crystal  case  functional  avg. d(Fe–O_ligand) [angstrom]  d_avg(Fe–OH₂) [angstrom]  number of hydrogen bonds donated to outer-sphere water molecules  number of H-bonds accepted from outer-shell waters
aqueous-phase [Fe(H₂PO₂)(H₂O)₅]2+  octahedral, sextet, ligand bound by 1 O; ligand, in any protonation state: hypophosphite  B3LYP-D4/C-PCM with 12 explicit outer waters  1.946  2.061  9  4